Simulation summary

GFN1-xTB (tight binding) gives GaB<sub>3</sub>N<sub>2</sub>P<sub>2</sub> (Imm2) (+1.6% isotropic strain within the (010) plane) (remark: without LO-TO splitting) a highest zone-center phonon frequency of 1185 cm-1. GGA-PBE predicts that ordered In<sub>0.2</sub>Ga<sub>0.6</sub>Al<sub>0.2</sub>Sb (Imm2) (-1.2% isotropic strain within the (001) plane) has a calculated band gap of 0.0 eV. DFT-LDA predicts that TaW2 (I4/mmm) has a density of states within about 0.2 eV of the Fermi level of 0.354 states/eV per atom and a mean Fermi velocity of 8.661 10⁵ m/s. GGA-PBE gives Ge<sub>2</sub>SiN<sub>4</sub> (Pm) a hole mass (harmonic mean over directions) of 1.495 m_e. HSE06@PBE predicts that Mg<sub>2</sub>LaTaO<sub>6</sub> (R-3) (+1% isotropic strain within the (0001) plane) has a calculated band gap of 6.0 eV. GGA-PBE predicts that Hf2TiVO8 (Pm) (+2.25% biaxial strain in the (010) plane) has a net magnetic moment of 0.1 μB/atom. DFT-LDA gives gallium monosulfide (GaS) (P6<sub>3</sub>/mmc) (starting prototype: NiAs) (remark: doubtful: it includes the strain energy of another functional's geometry) an energy relative to the P63/mmc structure of 236.3 meV/atom. GGA-PBE gives NbMoN<sub>2</sub> (P-3m1) (ordered P-3m1 structure with 25% unlike-atom pairs) a volume of 10 Å³/atom.